{"compound": "aniline adsorbed on AlN(0001), with NH2 on three in four of the top Al atoms and NH3 on the rest", "system": "non-dissociative adsorption, θ = 1.00 nm⁻²", "method": "r²SCAN+rVV10", "remark": "the slab has an unscreened polarization field", "minimum non-bonding separation of adsorbate H from surface N [Å]": 2.64}
{"compound": "H2(ads) on β-Si3N4(0001), surface termination 6.0 NH2/nm² + 6.0 NH/nm²", "system": "non-dissociative adsorption, θ = 0.67 nm⁻²", "method": "r²SCAN+rVV10", "minimum non-bonding separation of adsorbate H from surface N [Å]": 3.13, "largest change in H-H bond length on adsorption [Å]": 0.004}